First-principles data

| Formula | Symmetry | System | Theory | Result | observed |
|---|---|---|---|---|---|
| Hf6N5 | C2/m | neutral N vacancy, N-rich | DFT-r2SCAN | E_f 3.42 eV | - |
| ZnAl2GeN4 | Pmn21 | - | DFT-r2SCAN | density ρ 4.73 g/cm^3; signed distance to the hull of all other phases (positive above) -3 meV atom⁻¹; cohesive energy Ec 4.95 eV per atom | - |
| Al (0001) | No. 194 | - | DFT-r2SCAN | vacuum work function 4.20 eV | Al (phase not stated): work function 4.25 eV (in vacuum) |
| famatinite-type InGa3P4 | I-42m | - | DFT-r2SCAN | formation energy from the elements -0.47 eV per atom | - |